Simulation summary

- Cu (Fm-3m), (001) surface, 10.9 Å film: LDA DOS near EF (about ±0.2 eV) 0.301 states/eV per atom
- Mo₃Sn, (0001) surface slab, t ≈ 9 Å, outermost Sn atoms replaced with Ga: LDA DOS near EF (about ±0.2 eV) 0.742 states/eV per atom
- NiSe (11-20) (R3m, #160), thickness t = 4.9 Å: PBE DOS near EF (about ±0.2 eV) 0.730 states/eV per atom
- W4Cr (R-3m), (0001) surface, 4.5 Å film: r2SCAN+rVV10 DOS near EF (about ±0.2 eV) 1.266 states/eV per atom
- W6Mo (C2/m), (110) surface, 8.6 Å film: r²SCAN DOS near EF (about ±0.2 eV) 0.713 states/eV per atom
- Ta₂NbC₂Si (110) (I4mm, #107), thickness t = 8.7 Å: PBE DOS near EF (about ±0.2 eV) 0.377 states/eV per atom
- HfAl, (11-20) surface slab, ca. 8 Å thick: PBE (remark: doubtful) DOS near EF (about ±0.2 eV) 0.622 states/eV per atom
- hcp Hf: WC DOS near EF (about ±0.2 eV) 0.805 states/eV per atom, average Fermi velocity 3.953 10⁵ m/s
- rhombohedral Sb (R-3m, #166): PBEsol (remark: doubtful) DOS near EF (about ±0.2 eV) 0.073 states/eV per atom
- HfTa2O6 (P-3m1): PBE DOS near EF (about ±0.2 eV) 0.333 states/eV per atom
- HfZrSe₂Te₂ (P2/m, #10), 2D form, 2L: PBE+D3(BJ) DOS near EF (about ±0.2 eV) 0.194 states/eV per atom
- MnP-type PdSi (001), thickness t = 6.1 Å: LDA DOS near EF (about ±0.2 eV) 0.460 states/eV per atom
- ZrTi₂N₃ (001) (Immm, #71), thickness t = 9.2 Å: r²SCAN DOS near EF (about ±0.2 eV) 0.348 states/eV per atom
- Sn₄As₃ (10-11) (R-3m, #166), thickness t = 10.6 Å: PBE+D3(BJ) DOS near EF (about ±0.2 eV) 0.392 states/eV per atom
- TaVF (Cm), (010) surface, 7.6 Å film: PBEsol DOS near EF (about ±0.2 eV) 0.634 states/eV per atom
- FeSi-type MnSi: PBEsol DOS near EF (about ±0.2 eV) 0.668 states/eV per atom, near-EF spin polarization -42.77 %, maximum spin magnetic moment on a single atom 0.945 Bohr magnetons [expt.: ordered moment 0.4 μB (B20, for Mn, approximate, low-temperature helical phase)]
- Sr₂AgO₄ (001) (I4/mmm, #139), thickness t = 18.7 Å: AM05 (remark: doubtful) DOS near EF (about ±0.2 eV) 0.218 states/eV per atom
- NiAs-type SnCu (P63/mmc), (10-10) surface, 7.1 Å film: LDA DOS near EF (about ±0.2 eV) 0.502 states/eV per atom
- Fe₂CoNi (P4/mmm, #123): PBEsol DOS near EF (about ±0.2 eV) 1.171 states/eV per atom, average Fermi velocity 2.488 10⁵ m/s, near-EF spin polarization -74.65 %, maximum spin magnetic moment on a single atom 2.714 Bohr magnetons
- W₂MoSi₆ (100) (C2/m, #12), thickness t = 15.7 Å: PBEsol DOS near EF (about ±0.2 eV) 0.340 states/eV per atom
- Si₂CGe (100) (Pmn2₁, #31), thickness t = 5.0 Å: r²SCAN DOS near EF (about ±0.2 eV) 0.275 states/eV per atom
- FeSb (10-10) (P6₃/mmc, #194), thickness t = 3.4 Å: PBE DOS near EF (about ±0.2 eV) 1.119 states/eV per atom, near-EF spin polarization -85.29 %, maximum spin magnetic moment on a single atom 2.403 Bohr magnetons
- Ru (Fm-3m), (001) surface, 9.5 Å film: PBEsol DOS near EF (about ±0.2 eV) 1.514 states/eV per atom
- PtNiGeSi (100) (Pmn2₁, #31), thickness t = 5.3 Å: PBE DOS near EF (about ±0.2 eV) 0.549 states/eV per atom